aqueous cleavage of the Ti-N bond of Ti(OH)3-NHTi(OH)3 (a cluster model of the oxidised surface of a nitride of Ti) by water (helped by NH3), hydrolytic pathway, 1 M etchant, 3 added explicit waters
functional: ωB97M-V/SMD//B3LYP-D4
remark: this method missed its lab check; includes the metal's uptake of water; the metal may hold too few waters; forms with a further bridge, which can be much lower, were left out
free energy barrier to Ti–N bond breaking measured from the isolated reactants at 25 °C: -20.4 kJ mol⁻¹

aqueous cleavage of the Sn-O bond of Sn(OH)3-OIn(OH)2(H2O) (a cluster model of an oxide of In, Ga, Zn or Sn, such as IGZO or ITO) by water, hydrolysis in pure water, 3 additional explicit water molecules
functional: ωB97M-V/C-PCM//B3LYP-D4
remark: this method missed its lab check; includes the metal's uptake of water; the metal may hold too few waters; forms with a further bridge, which can be much lower, were left out
free energy barrier to Sn–O bond breaking measured from the isolated reactants at 25 °C: -64.5 kJ mol⁻¹
relative free energy of the product complex (PC) at 25 °C, with the sum of the isolated reactants set to zero: -73.0 kJ mol⁻¹

aqueous-phase hydrolysis of the Mo-O linkage by H₃O⁺ in the MoO₂(OH)-OMoO₂OH cluster representing MoO₃, no additional explicit waters, 1 M etchant, hydrolysis path
functional: ωB97M-V/SMD//B3LYP-D4
remark: this method missed its lab check; in ωB97M-V/SMD it lies below a neighboring minimum, so is no barrier from that side; includes the metal's uptake of water; the metal may hold too few waters; with so few waters the separated reactants lie too high, so the etchant seems too reactive; forms with a further bridge, which can be much lower, were left out
free energy barrier to Mo–O bond breaking measured from the isolated reactants at 25 °C: 41.0 kJ mol⁻¹

aqueous-phase hydrolysis of the Zr-O linkage by H₃O⁺ in the Zr(OH)₃-OZr(OH)₃ cluster representing ZrO₂, 1 extra explicit H2O, 1 M etchant, hydrolysis
functional: ωB97M-V/SMD//B3LYP-D4
remark: this method missed its lab check; includes the metal's uptake of water; the metal may hold too few waters; with so few waters the separated reactants lie too high, so the etchant seems too reactive; forms with a further bridge, which can be much lower, were left out
free energy barrier to Zr–O bond breaking measured from the isolated reactants at 25 °C: -24.2 kJ mol⁻¹
relative free energy of the product complex (PC) at 25 °C, with the sum of the isolated reactants set to zero: -25.4 kJ mol⁻¹